Simulation summary

spinel CdFe₂O₄ [Fd-3m] by r2SCAN+U -> heat of formation -1.58 eV atom⁻¹; vs experiment: formation enthalpy = -1065 kJ/mol (298 K)
(10-10) ordered Cd₀.₂₅Zn₀.₇₅O surface [P3m1] by DFT (r2SCAN) -> surface formation energy 0.94 J/m2
(111) Co₃Ni₁₃ surface [Amm2] by r2SCAN+rVV10 -> surface formation energy 2.65 J/m2
Mg₂GaPN₄ [Pmn2₁] by fully quasi-harmonic phonons in HSE06 (with r2SCAN's k-mesh correction) -> average linear thermal expansion coefficient at room temperature (HSE06, full QHA) 4.3 10⁻⁶/K
SrGa₂Br₆ [R3] by r2SCAN+rVV10 -> compression modulus 9 GPa
Pb₃CdNb₂O₉ [Cm] by G0W0 from r2SCAN (with r2SCAN's spin-orbit coupling added) -> computed smallest direct gap from G0W0 with spin-orbit coupling 4.14 eV, computed energy difference between the lowest direct and fundamental quasiparticle gaps (G₀W₀ including spin–orbit coupling) 0.03 eV
MnVO4 [Imma] by r2SCAN+U -> heat of formation -2.20 eV atom⁻¹
β-RuP₄ [P-1] by DFT (r2SCAN) -> compression modulus 157 GPa